First-principles data

crystal & symmetry & system & method & remark & result \\
\hline
4H-carborundum & - & vacancy-nitrogen pair (V(C)–N(C)), ground-state configuration in each charge state & HSE06 & not checked against measurements & change in formation energy at a hydrostatic volume change of -1.5% (charge 0) -68 meV; change in formation energy at a hydrostatic volume change of +1.5% (charge 0) 55 meV; change in formation energy at -2% biaxial strain in the (001) plane (charge 0) -661 meV; change in formation energy at -1% strain under uniaxial stress along [100] in the most favourable orientation (charge 0) -190 meV; change in formation energy at +1% strain under uniaxial stress along [100] in the most favourable orientation (charge 0) -9 meV \\
2-atom W cluster on TiN(111), with a full layer of O in the places of the next N, and H on one O in three & - & most stable configuration found, no reaction with the surface & RPBE & the same calculation in r2SCAN+rVV10 missed its lab check; rests on an intact structure that is metastable against reacting with the surface; an idealized termination & energy per atom relative to the bulk metal 4.76 eV; binding energy per atom against free atoms (positive if bound) 2.90 eV \\
α-cristobalite SiO2(101) with 4.9 Q3 silanols per nm² & - & etch step (*O)2(*S)SiF + HF(g) + HF(g) → (*O)(*S)SiF2 + *OH + HF(g) (HF breaking the Si-O back bond, with a second HF as the proton's relay; S in place of one of the site's O neighbours), cell area 1.63 nm² & ωB97M-V//r²SCAN+rVV10 with a CCSD(T) cluster correction & not checked against measurements; a better way to the gas may need less & desorption energy of the gaseous product 0.55 eV \\
orthorhombic nickel monosilicide (NiSi) & #62 & niobium on the silicon site & PBEsol & not checked against measurements & formation energy relative to that of Nb's most stable site (extreme Ni-rich limit, where a native defect costs no energy) 0.00 eV; formation energy relative to that of Nb's most stable site (extreme Si-rich limit, where a native defect costs no energy) 2.85 eV; formation energy relative to that of Nb's most stable site (chemical potentials midway between their two extremes) 0.78 eV \\
SiO2 on 4H-SiC(0001) and (000-1) (model 4) & - & C atom (bonded to 1 C at 1.53 Å and 3 Si at 1.92 to 2.03 Å; 0.8 Å from the defect's centre; 1.3 Å into the 4H-SiC from the interface at the Si face (0001) of 4H-SiC) at a regular C-C bond (charge +2; 1.2 Å into the 4H-SiC from the interface at the Si face (0001) of 4H-SiC) in a stack & r²SCAN ΔSCF on HSE06 geometries & atoms' shifts narrowly missed their lab check; one small model of the interface; a bond of the stack has broken; a final state kept from drawing electrons into an empty level & core-level C 1s binding-energy shift (relative to the mean line inside the 4H-SiC without the defect) 2.24 eV \\
the reaction CH3CH* → CH3C* + H* on Al/Sc-terminated Al3Sc(111) & - & - & optB88-vdW//rev-vdW-DF2 & not checked against measurements & reaction energy (each species adsorbed separately) 0.47 eV \\
the aqueous cleavage of the B-O bond of B(OH)2-OB(OH)2 (a cluster model of B2O3) by acid hydrolysis with H3O⁺ & - & 3 further explicit waters, etchant at 1 mol/L, associative path & ωB97M-V/SMD//B3LYP-D4 & this method missed its lab check; probably too high, as the hydronium must stay beside the bond & Gibbs energy barrier at 25 °C (largest rise from the reactants or any minimum reached first) 62.3 kJ/mol; log10 of the Eyring rate per bond in s⁻¹ (25 °C, 1 mol/L of etchant) 1.9; log10 of the second-order Eyring rate constant per bond in L mol⁻¹ s⁻¹ (25 °C, dilute limit) 1.9 \\
amorphous Al2O3 with 7.2 OH/nm² & - & reaction O-[C4H12NSi]* + MoCl5 → O-MoCl4* + [C4H12NSi]Cl at a full inhibitor layer of bis(dimethylamino)dimethylsilane (bound by SiMe2(NMe2)2 + H* → SiC4H12N* + C2H7N; 1.8 per nm²), supercell area of 1.11 nm² & r²SCAN+rVV10 & an unconfirmed saddle; one patch of a glass that a learned potential made; other bonds change too; the slab has a lower form & reacting Si-Cl distance at the transition state 2.35 Å; reacting Mo-O distance at the transition state 1.75 Å; reacting Si-O distance at the transition state 1.97 Å; reacting Mo-Cl distance at the transition state 2.58 Å \\
Mg at the Σ5 (210)[001] symmetric tilt grain boundary of Cu (fcc) & - & solute concentration per unit boundary area: 1.17 nm⁻² & PBEsol & the same calculation in r2SCAN missed its lab check & segregation energy from its most stable site in bulk Cu (negative if bound) (most stable site) -0.60 eV \\
As_Si defect 4.5 Å beneath the Mo/Si-terminated tetragonal MoSi2(110) surface & - & - & rev-vdW-DF2 & - & height of As above the clean surface's top atoms -4.53 Å; displacement of As from the lattice site 0.01 Å; distance from As to the nearest Mo 2.59 Å; distance from As to the nearest Si 2.66 Å; Bader charge of As -0.44 e; largest displacement of a host atom 0.08 Å \\
boron–magnesium neutral-atom pair in isolation & - & lowest state found, E(AB) − E(A) − E(B) & scalar-relativistic CCSD(T) & not checked against measurements & interaction energy (2.2 Å apart) -0.285 eV \\
N_O in a-InGaZnO4 (cooling rate 270 K/ps) & - & originally four-coordinate O site, 1.84 Å to Ga, 2.05 Å to Zn, 2.14 Å to In, 2.18 Å to Zn, Fermi level at the bottom of the conduction band, ½N2 and ½O2 as references & r2SCAN & a learned potential made the glass; not checked against measurements, and a related check on crystals missed; one site in one model; the holes would rather be in the valence band & formation energy (charge +1) 6.15 eV \\
elemental silicon-I & - & arsenic-arsenic pair (As(Si)–As(Si)), charge 0, atom: Si with 3 Si at 2.34 to 2.36 Å and 1 As at 2.40 Å, 2.4 Å from the defect & HSE06 ΔSCF on r²SCAN geometries & such values missed their lab check; one k-point can split like atoms by about 0.3 eV; the frozen core may make Si's shifts 10 to 20% too large & core-level Si 2p binding-energy shift (relative to the perfect crystal) 0.24 eV \\
indium–xenon neutral-atom pair in isolation & - & most stable electronic state found & scalar-relativistic r²SCAN & - & energy of the next electron configuration found above the lowest (1 Å apart) 0.64 eV; energy of the next electron configuration found above the lowest (3 Å apart) 0.96 eV; energy of the next electron configuration found above the lowest (3.25 Å apart) 0.64 eV; energy of the next electron configuration found above the lowest (3.5 Å apart) 0.40 eV \\
amorphous Ta2O5 with 4.7 OH/nm² & - & HfCl4 adsorbed on a full inhibitor layer of aniline (bound by aniline + OH* → C6H6N* + H2O; 3.9 per nm²), in-plane cell area 1.27 nm², pressure of the gas 10 Pa & transition-state theory on rev-vdW-DF2//r²SCAN+rVV10 & not checked against measurements; one patch of a glass that a learned potential made; the slab has a lower form; with estimated vibrations & log10 of the equilibrium fractional coverage by the intact molecule, ignoring reactions (250 °C) -8.4 \\
SiCl3 adsorbed on Si-terminated C54-TiSi2(111) & - & - & rev-vdW-DF2 & this method missed its lab check & formation energy (against HCl(g), SiH4(g) and H2(g)) -3.26 eV \\
SiGe (F-43m) with P on 3.12% of the Si sites (7.3×10²⁰ cm⁻³) & - & ordered alloy, periodic array of neutral dopants, at the undoped r2SCAN lattice, no spin-orbit coupling & r2SCAN & not checked against measurements & theoretical band gap of the undoped host 0.774 eV \\
Nb lattice-matched in-plane to an Re(0001) substrate & - & 3 monolayers & r²SCAN+rVV10 & - & work function 5.11 eV; shortest distance from the first layer to substrate Re 2.78 Å; Bader charge per atom of the first layer 0.28 e; magnitude of the top layer's Hirshfeld spin moment per atom 0.00 μB; top layer's d-band centre relative to the Fermi level 0.86 eV \\
the aqueous cleavage of the Ge-Ge bond of Ge(OH)2-Ge on an edge of a ten-atom cage cut from germanium and capped with H, as on a (100) face (a cluster model of germanium) by HF & - & 3 further explicit waters, etchant at 1 mol/L, associative path & PBE0-D3(BJ)/SMD//B3LYP-D4 & this method missed its lab check; ωB97M-V's barriers for Ge and SiGe are far above those from measured etch rates & Gibbs energy barrier at 25 °C (largest rise from the reactants or any minimum reached first) 120.9 kJ/mol; log10 of the Eyring rate per bond in s⁻¹ (25 °C, 1 mol/L of etchant) -8.4 \\
polar orthorhombic (Pca21) Hf0.5Zr0.5O2 with Mg on 3.12% of the cation sites and compensating vacancies on 1.56% of the O sites & - & (111) film, in-plane biaxial strain -3%, a single quasi-random Zr16Hf15MgO63 configuration & r²SCAN+rVV10 & not checked against measurements & lattice constant a 5.173 Å; lattice constant b 4.999 Å; lattice constant c 5.028 Å \\
the reaction dmap* + O* → CH3N(CH2)CH2CH(CH3)O* + OH* on Ni(111) & - & dmap: 1-dimethylamino-2-propoxide & RPBE//rev-vdW-DF2 & - & activation barrier from the separately adsorbed reactants 1.68 eV \\
B/P co-doped amorphous silica (3 B and 2 P per 14 Si, Si28B6P4O75 supercell) & - & one CO molecule, energetically preferred site in one glass model, centered 3.05 Å from the nearest atom of the unperturbed network, closest approach C–B at 2.91 Å & r²SCAN on r²SCAN+rVV10 geometries & not checked against measurements; the glass is a bond-switching model & solution energy (from the free gas, negative if bound) -0.07 eV \\
a-Si3N4 surface bearing 4.3 NH2 groups and 4.3 NH groups per nm² & - & MoCl5 adsorbed on a full inhibitor layer of CF3COOH (bound by CF3COOH + NH2* → C2O2F3* + NH3; 3.4 per nm²), supercell area of 1.16 nm² & HSE06-D3(BJ)//r²SCAN+rVV10 & not checked against measurements; one patch of a glass that a learned potential made; the slab has a lower form & molecular adsorption energy (negative if bound) -0.64 eV \\
gas-phase electron-impact dissociative ionization RuOCl + e⁻ → O⁺ + RuCl + 2e⁻ & - & - & CCSD(T)//ωB97X-D3(BJ) & not checked against measurements; a large triples correction; a ground state's spin is unsure & thermochemical threshold energy at 0 K 18.32 eV \\
gas-phase electron-impact dissociative ionization SeI4 + e⁻ → I⁺ + SeI3 + 2e⁻ & - & - & CCSD(T)//ωB97X-D3(BJ) & not checked against measurements & thermochemical threshold energy at 0 K 10.80 eV \\
oxygen vacancy in amorphous In–Ga–Zn–O (In:Ga:Zn = 1:4:1) & - & number of atoms: 174, sample index: 3 & r²SCAN + transition-state theory & a learned potential made the glass; not checked against measurements & activation energy of the defect's diffusivity (charge +2, 100 to 400 °C) 1.57 eV; log10 of the diffusivity's Arrhenius prefactor in cm²/s (charge +2, 100 to 400 °C) 0.3 \\
gas-phase reaction SbMe2(NEtMe) → SbMe2 + NEtMe & - & - & a collision-limit estimate on r²SCAN-D4//PBE0-D3(BJ) & not checked against measurements & log10 of an upper bound on the high-pressure rate constant in s⁻¹ (200 °C) -1.7; log10 of an upper bound on the high-pressure rate constant in s⁻¹ (300 °C) 2.0; log10 of an upper bound on the high-pressure rate constant in s⁻¹ (400 °C) 4.6 \\
amorphous oxide with a metal composition of In:Ga:Zn = 2:2:1 & - & In atom (bonded to 5 O at 2.03 to 2.29 Å), defect-free quenched configuration #5 & LAK on r²SCAN geometries & such values missed their lab check, which had only other elements; a learned potential made the glass & quadrupole coupling C_Q of ¹¹⁵In -265 MHz \\
W(110) with adsorbed BCl3 and no other surface species or termination layer & - & undissociated, 0.88 molecules/nm² & r²SCAN+rVV10 & at best metastable, as a reacted form is lower in r2SCAN+rVV10 & net Bader charge on the adsorbate -0.93 e; work function change on adsorption -0.38 eV \\
aqueous cleavage of the Si-O bond of Si(OH)3-OH by HF with H3PO4 & - & 3 additional explicit water molecules, 1 M preassociated etchant, associative pathway & ωB97M-V/C-PCM//B3LYP-D4 & this method missed its lab check & Gibbs energy of the reactant complex relative to the separated reactants (25 °C) 23.7 kJ/mol; Gibbs energy of the first transition state relative to the separated reactants (Si-F forms and H transfer, 25 °C) 64.8 kJ/mol; Gibbs energy of the first intermediate relative to the separated reactants (adduct, 25 °C) 34.1 kJ/mol; Gibbs energy of the second intermediate relative to the separated reactants (adduct, 25 °C) 19.3 kJ/mol; Gibbs energy of the third transition state relative to the separated reactants (Si-O breaks, 25 °C) 22.8 kJ/mol; Gibbs energy of the product complex relative to the separated reactants (25 °C) -3.6 kJ/mol \\
amorphous-phase ZrF4 & - & reaction Zr* + 4 F* + SiCl4(g) → Zr vacancy + ZrF3Cl(g) + SiFCl3(g) at a top Zr atom (originally bonded to 6 F), cell area 1.39 nm² & ωB97M-V//r²SCAN+rVV10 & r2SCAN+rVV10 missed its lab check on which materials etch; one site of one small amorphous model & overall reaction energy per atom removed 2.67 eV \\
SiHF* → SiH* + F* on Ir(211) & - & - & r²SCAN+rVV10//rev-vdW-DF2 & not checked against measurements & reaction energy (each species adsorbed separately) -0.28 eV \\